Computed values

PET-OMAD-S (machine-learned potential) run on intermetallic LaGa2Al4 (Cmmm) finished: lowest optical phonon frequency at Γ (imaginary shown as negative) = 55.94 cm^-1
PET-OMat-S (machine-learned potential) run on intermetallic Mg2MnNi3 (P63/mmc) finished: lowest optical phonon frequency at Γ (imaginary shown as negative) = 109.0 cm^-1
SevenNet-l3i5 (machine-learned potential) run on intermetallic FeAuZn (P4/nmm) (remark: doubtful: it relaxed to a cell whose proportions differ from the given one's by over 8%) finished: lowest optical phonon frequency at Γ (imaginary shown as negative) = 45.44 cm^-1
PBEsol run on intermetallic ScZr8 (I4/mmm) finished: lowest optical phonon frequency at Γ (imaginary shown as negative) = 71.01 cm^-1